Simulation summary

When gaseous GeMe2Cl (name: chlorodimethylgermanium) is calculated with binary-encounter-Bethe (BEB) theory on G0W0 levels//ωB97X-D3(BJ) (remark: not checked against measurements), the electron energy at the peak of the ionization cross section is 66 eV.
We ran binary-encounter-Bethe (BEB) theory on G0W0 levels//ωB97X-D3(BJ) on gaseous S(OMe)2 (name: dimethoxosulfur) (remark: not checked against measurements) and found that its electron energy at the peak of the ionization cross section is 79 eV.
When gaseous InMe2(vinyl) (name: dimethyl(vinyl)indium) is calculated with binary-encounter-Bethe (BEB) theory on G0W0 levels//ωB97X-D3(BJ) (remark: not checked against measurements), the electron energy at the peak of the ionization cross section is 72 eV.
When gaseous B2Cl4 (name: diboron tetrachloride) is calculated with binary-encounter-Bethe (BEB) theory on G0W0 levels//ωB97X-D3(BJ) (remark: not checked against measurements), the electron energy at the peak of the ionization cross section is 70 eV.